At the r2SCAN meta-GGA level, Alᵢ diffusion in diniobium nitride (Nb₂N) [P-31m] shows a Bader charge of Al (in the lowest state) of 0.48 e, a magnetic moment of Al (in the lowest state) of 0.0 μB, a relaxation volume (in the lowest state) of 18.3 Å³, a shortest Al-Nb distance (in the lowest state) of 2.38 Å and a shortest Al-N distance (in the lowest state) of 2.82 Å.